DFT results

Within SevenNet-0 (machine-learned potential), MgScNO in Pbcm, orthorhombic is found to have a volume per atom of 12.5 A^3/atom.
C6H4ClNO in P21 (at 1 GPa) was studied in rVV10, where its volume per atom equals 10.4 A^3/atom.